Calculated properties

We ran HSE06 on GaMg2PN4 (Pc, #7) and found that its calculated least direct gap is 5.23 eV.

When NaZn2AlS4 (I-42m) is calculated with HSE06, the calculated least direct gap is 3.65 eV.

We ran HSE06 on ZrTe4 (P21/m) and found that its calculated least direct gap is 0.70 eV.

Experiment gives Mg3(BO3)2 (Pnnm) a density of 3.11 g/cm³ (kotoite). When magnesium orthoborate (Mg3(BO3)2) (Pnnm, #58) is calculated with HSE06, the calculated least direct gap is 7.61 eV, the density is 3.10 g/cm³ and the energy above competing phases is -12 meV/atom.

We ran HSE06 on NbTiBiO6 (P1, #1) and found that its calculated least direct gap is 3.74 eV.

We ran HSE06 on TiIn2F6 (P-3m1, #164) and found that its calculated least direct gap is 3.61 eV.

We ran HSE06 on Sr6PbO8 (Fm-3m) and found that its calculated least direct gap is 3.14 eV, its calculated band gap with spin-orbit coupling is 3.02 eV, its density is 5.41 g/cm³ and its energy above competing phases is 6 meV/atom.

When SnTi3Y4O14 (R-3m, #166) is calculated with HSE06, the calculated least direct gap is 4.79 eV and the calculated band gap with spin-orbit coupling is 4.76 eV.

When BaZn2P2O8 (P2_1/c, #14) is calculated with HSE06, the calculated least direct gap is 6.06 eV, the density is 3.91 g/cm³ and the energy above competing phases is -46 meV/atom.

We ran r2SCAN+U on MoCr3O6 (R3, #146) and found that its calculated least direct gap is 2.91 eV and its calculated band gap with spin-orbit coupling is 2.31 eV.

Measurements on SnS2 (CdI2 type, P-3m1) find a smallest direct gap of 2.88 eV (single crystal, forbidden direct transitions, optical absorption). We ran r2SCAN+rVV10 on tin(IV) sulfide (SnS2) (R-3m, #166) and found that its calculated least direct gap is 1.57 eV.

As measured, Ga2Sr3N4 (Pnna) has a density of 5.204 g/cm³ (orthorhombic, X-ray density). When Ga2Sr3N4 (Pnna, #52) is calculated with HSE06, the calculated least direct gap is 2.78 eV, the calculated band gap with spin-orbit coupling is 2.78 eV, the density is 5.25 g/cm³ and the energy above competing phases is -11 meV/atom.

When epsilon-Ag2V4O11 (C2/m) is calculated with HSE06, the calculated least direct gap is 2.11 eV.

We ran HSE06 on yttrium oxytelluride (Y2O2Te) (I4/mmm, #139) and found that its calculated least direct gap is 3.03 eV and its calculated band gap with spin-orbit coupling is 1.63 eV.

We ran r2SCAN+rVV10 on Sn2TeS (Pm, #6) and found that its calculated least direct gap is 0.79 eV.

We ran HSE06 on lithium indium oxide (LiInO2) (I4_1/amd, #141) and found that its calculated least direct gap is 4.15 eV, its density is 5.84 g/cm³ and its energy above competing phases is -35 meV/atom.

When WBi6O12 (R-3, #148) is calculated with HSE06, the calculated least direct gap is 3.61 eV.

When La2PbTe4 (C2/m, #12) is calculated with HSE06, the calculated least direct gap is 1.84 eV.

When Al2MgSiN4 (Pmn2_1, #31) is calculated with HSE06, the calculated least direct gap is 5.81 eV, the density is 3.22 g/cm³ and the energy above competing phases is 4 meV/atom.

We ran HSE06 on Cr3GaMg2S8 (R-3m, #166) and found that its calculated least direct gap is 2.38 eV and its calculated band gap with spin-orbit coupling is 2.36 eV.

When Ag2CuAsS4 (I-4) is calculated with r2SCAN+rVV10, the calculated least direct gap is 0.58 eV.

We ran HSE06 on ScGa(BO3)2 (R-3) and found that its calculated least direct gap is 6.68 eV.

Measurements on MgGeP2 (sphalerite, F-43m) find a band gap of 2.0 eV and a density of 2.92 g/cm³ (298 K, X-ray). We ran HSE06 on chalcopyrite magnesium germanium phosphide and found that its calculated least direct gap is 2.11 eV, its calculated band gap with spin-orbit coupling is 2.10 eV, its density is 2.99 g/cm³ and its energy above competing phases is 3 meV/atom.

When Al3AgAs2Te2 (P-4m2, #115) is calculated with r2SCANh, the calculated least direct gap is 1.78 eV, the calculated band gap with spin-orbit coupling is 1.63 eV, the density is 4.66 g/cm³ and the energy above competing phases is 35 meV/atom.

When Li2Cs2GeO4 (P-1, #2) is calculated with HSE06, the calculated least direct gap is 5.42 eV and the calculated band gap with spin-orbit coupling is 5.32 eV.

When AgLaOTe (P4/nmm, #129) is calculated with HSE06, the calculated least direct gap is 2.40 eV.

We ran r2SCANh on rubidium hexatitanate (Rb2Ti6O13) (C2/m, #12) and found that its calculated least direct gap is 4.21 eV, its calculated band gap with spin-orbit coupling is 4.07 eV, its density is 4.08 g/cm³ and its energy above competing phases is -13 meV/atom.

When HgAgSI (P2_12_12_1, #19) is calculated with HSE06, the calculated least direct gap is 2.48 eV and the calculated band gap with spin-orbit coupling is 2.38 eV.

We ran HSE06 on TaNbO5 (Pnma) and found that its calculated least direct gap is 3.94 eV.

When GaSc3O6 (R-3, #148) is calculated with r2SCANh, the calculated least direct gap is 6.06 eV, the calculated band gap with spin-orbit coupling is 5.95 eV, the density is 4.42 g/cm³ and the energy above competing phases is 11 meV/atom.

We ran HSE06 on yttrium carbodiimide (Y2(CN2)3) (R-3c, #167) and found that its calculated least direct gap is 5.34 eV, its calculated band gap with spin-orbit coupling is 5.25 eV, its density is 2.77 g/cm³ and its energy above competing phases is -177 meV/atom.

In the lab, AgScSe2 (orthorhombic, AgErSe2 type, P212121) shows a density of 5.33 g/cm³ (X-ray density). When AgScSe2 (P-3m1) is calculated with r2SCANh, the calculated least direct gap is 2.17 eV, the calculated band gap with spin-orbit coupling is 1.44 eV, the density is 5.91 g/cm³ and the energy above competing phases is -6 meV/atom.